Computed values

Q: What does LC-ωPBE give for a Si dangling bond (backed by three N) near the interface of Si3N4 on the polar faces of GaN (1.0 Å into the amorphous Si3N4 from interface 2, the N face, (000-1), of GaN against Si3N4, total charge 0, reaction: Si• + HF → Si-F + H) (remark: one path at one site in one model; the released atom ends up bonded, not free; the top is that of the reactants' approach, before the bond breaks; not checked against measurements)?
A: The relative energy of the transition state (zero: separated neutral dangling bond and HF gas molecule) is 0.11 eV.

Task: estimate the HSE result for an As_2O≡Ga• centre near the interface of Al2O3 on cation-terminated In0.5Ga0.5As(001) (0.5 Å into the In0.5Ga0.5As from interface 1, the upper cation-terminated (001) face of In0.5Ga0.5As against Al2O3, total charge 0, reaction: Ga• + HF → Ga-F + H) (remark: one path at one site in one model; the released atom ends up bonded, not free; an end point may not be fully relaxed; more than one step, with one saddle converged; not checked against measurements).
Answer: relative energy of the transition state (zero: separated neutral dangling bond and HF gas molecule) 0.48 eV